First-principles data

1. LiCuGa2Se4 [I-4]: GGA-PBEsol mean atomic volume 22 Å3/atom
2. Pb4S2SeTe [C2/m]: r2SCAN meta-GGA unit cell dimension a 14.45 angstrom, cell length b 4.359 angstrom, cell length c 7.540 angstrom, ρ_calc 7.803 g/cc, mean nearest-neighbour distance 3.042 angstrom, interaxial angle β in the conventional cell 99.92 °